panichiite ((NH4)2SnCl6) | r2SCAN+SOC | spin-orbit splitting energy Δ_0 of the valence band 0.069 eV | spin-splitting energy ΔE (VB) 0.00 meV | spin-splitting parameter α of the valence band 0.00 eV Å | SOC-induced conduction-band spin splitting 0.00 meV | conduction-band spin-splitting coefficient α 0.00 eV Å
Rb2PuSnTe4 (space group P2/m, #10) | r2SCAN+rVV10 | mean net atomic charge of Rb from Bader analysis 0.77 e | mean net atomic charge of Pu from Bader analysis 1.62 e | mean net atomic charge of Sn from Bader analysis 0.82 e | mean net atomic charge of Te from Bader analysis -1.00 e